Simulation summary

PBEsol run on Br1 Cl3 Cs4 (I4/mmm), point defect Cl_Br[0], 32-atom supercell, elemental reference states finished: E_form = -0.28 eV
PET-OMat-S+D3(BJ) (machine-learned potential) run on Cs2HfBr2Cl3I (Fmm2) finished: compression modulus = 11 GPa